Calculated properties

HSE06 on r2SCAN geometries run on amorphous indium gallium oxide with an atomic In:Ga ratio of 1:2, O atom (neighbours Ga at 1.81 Å (which has 4 O), Ga at 1.85 Å (4 O), In at 2.15 Å (6 O); 3.62 Å from the defect) at an O vacancy with one H 2.7 Å away (charge -1; as H on metal; the missing O was bonded to 1 In and 2 Ga; the metals nearest to the vacant site are Ga at 0.8 Å, In at 2.3 Å, Ga at 2.8 Å, Ga at 3.2 Å and Ga at 3.5 Å) (remark: such values missed their lab check; a learned potential made the glass; metals trap two of the electrons, and in HSE06 such forms are almost never as stable as charge +1) finished: quadrupole coupling C_Q of ¹⁷O = 5.41 MHz, field-gradient asymmetry η = 0.12
r2SCAN run on amorphous Ga-Zn oxide (Ga:Zn = 2:1), O atom (bonded to 2 Ga and 2 Zn at 1.93 to 2.08 Å), defect-free, quenched sample 8 (remark: such values missed their lab check; a learned potential made the glass) finished: quadrupole coupling C_Q of ¹⁷O = 2.53 MHz, field-gradient asymmetry η = 0.27
r2SCAN run on amorphous gallium zinc oxide with an atomic Ga:Zn ratio of 5:1, O atom (bonded to 1 Ga and 2 Zn; 3.11 Å from the defect) at interstitial H (charge -1; as a hydroxyl; nearest metals Ga at 2.3 Å, Ga at 2.4 Å, Ga at 2.6 Å, Ga at 2.7 Å and Zn at 3.1 Å) (remark: such values missed their lab check; a learned potential made the glass; metals trap two of the electrons) finished: quadrupole coupling C_Q of ¹⁷O = 5.02 MHz, field-gradient asymmetry η = 0.61
HSE06 on r2SCAN geometries run on amorphous indium gallium zinc oxide with an atomic ratio of In:Ga:Zn = 5:1:6, O atom (bonded to 1 In and 3 Zn at 1.98 to 2.19 Å), pristine, quenched model 6 (remark: such values missed their lab check; a learned potential made the glass) finished: quadrupole coupling C_Q of ¹⁷O = 2.86 MHz
r2SCAN run on amorphous indium gallium zinc oxide with an atomic ratio of In:Ga:Zn = 10:1:1, O atom (bonded to 3 In at 2.09 to 2.18 Å), pristine, quenched model 6 (remark: such values missed their lab check; a learned potential made the glass) finished: quadrupole coupling C_Q of ¹⁷O = 2.49 MHz, field-gradient asymmetry η = 0.72
r2SCAN run on amorphous In-Ga-Zn oxide (In:Ga:Zn = 3:2:1), O atom (bonded to 3 In; 3.67 Å from the defect) at an O vacancy (charge +2; the missing O was bonded to 4 In; nearest metals In at 2.4 Å, In at 2.4 Å, In at 2.6 Å, In at 2.7 Å and Ga at 3.3 Å) (remark: such values missed their lab check; a learned potential made the glass; includes a lasting rearrangement of the glass) finished: quadrupole coupling C_Q of ¹⁷O = 5.36 MHz, field-gradient asymmetry η = 0.21
r2SCAN run on amorphous indium gallium zinc oxide with an atomic ratio of In:Ga:Zn = 2:1:2, O atom (bonded to 2 In and 2 Ga at 1.93 to 2.42 Å), pristine, quenched model 7 (remark: such values missed their lab check; a learned potential made the glass; the sign means little, as η is near 1) finished: quadrupole coupling C_Q of ¹⁷O = 2.36 MHz, field-gradient asymmetry η = 0.90
HSE06 on r2SCAN geometries run on amorphous indium zinc oxide with an atomic In:Zn ratio of 1:1, O atom (bonded to 2 In and 1 Zn; to 2 In and 2 Zn without the defect; 2.83 Å from the defect) at an O vacancy holding one H (charge +1; as H on metal; the missing O was bonded to 3 In and 1 Zn; nearest metals Zn at 1.8 Å, In at 2.2 Å, In at 2.3 Å, In at 2.8 Å and In at 2.9 Å) (remark: such values missed their lab check; a learned potential made the glass) finished: quadrupole coupling C_Q of ¹⁷O = -5.13 MHz